{"compound": "single Mo atom on freestanding 1T-PtSe2 monolayer with one Se vacancy in the top Se layer", "method": "HSE06+rVV10 on r2SCAN+rVV10 geometries", "remark": "the same calculation in r2SCAN+rVV10 missed its lab check; a lower state that displaces an atom of the sheet isn't counted", "E_bind at the most favourable binding site, free-atom reference, positive when bound [eV]": 4.24, "energy relative to an adatom on the pristine sheet at its deepest site [eV]": -2.67}
{"compound": "single NO molecule on pristine free-standing 2D SiO2 (hexagonal bilayer)", "system": "in its physisorption well on the way in", "method": "HSE06-D3(BJ) on r2SCAN+rVV10 geometries", "net magnetic moment [μB]": 1, "calculated band gap at Γ for a periodic sheet of 84 atoms [eV]": 2.81}